Computed values

Calculations on solid In(CH2SiMe3)3 (CH2SiMe3 has SMILES C[Si](C)(C)[CH2-]) (2 formula units per primitive cell of the P-1 molecular crystal) with r2SCAN-D4//rev-vdW-DF2 (remark: the same calculation in rev-vdW-DF2 missed its lab check on differences between like compounds; melting and decomposition are ignored; this method overstates metal-organics' vapor pressures, on average over tenfold) yield a vapour pressure at 25 °C expressed as log₁₀(p/Pa) of 0.1, a vapour pressure at 50 °C expressed as log₁₀(p/Pa) of 1.6, a vapour pressure at 100 °C expressed as log₁₀(p/Pa) of 3.8, a vapour pressure at 150 °C expressed as log₁₀(p/Pa) of 5.5 and a temperature for a sublimation pressure of 1 Torr of 334 K.
Calculations on the gas-phase dissociative ionization e⁻ + acac → CH3C(O)CHCO⁺ + CH3 + 2 e⁻ (parent molecule: the neutral radical of the acetylacetonato ligand) with r2SCAN-D4//ωB97X-D3(BJ) (remark: not checked against measurements) yield a thermodynamic energy threshold E_thr at 0 K of 10.40 eV.
Calculations on gaseous YBr2⁻ (singlet, anion of: yttrium dibromide) with ωB97X-D3(BJ) yield a mode 1 harmonic frequency (4 modes sorted low to high) of 16 cm⁻¹, a mode 2 harmonic frequency (4 modes sorted low to high) of 17 cm⁻¹, a mode 3 harmonic frequency (4 modes sorted low to high) of 179 cm⁻¹ and a mode 4 harmonic frequency (4 modes sorted low to high) of 269 cm⁻¹.
Calculations on the product complex of the gas-phase protolysis Mo(CH2CHCH2)Cp(CO)2 + HCOOH → Mo(CH2CHCH2)(HCOO)(CO)2 + CpH (spin multiplicity 1) with ωB97X-D3(BJ) yield a molybdenum–carbon distance for the bond that the reaction cleaves of 2.23 Å, a MBO(Mo–C) for the bond broken during the reaction of 2.56, a hydrogen–oxygen distance for the bond that the reaction cleaves of 2.27 Å, a MBO(H–O) for the bond broken during the reaction of 0.00, a Mo–O separation for the bond created by the reaction of 2.19 Å and a Mayer bond order for the molybdenum–oxygen bond established in the course of the reaction of 0.53.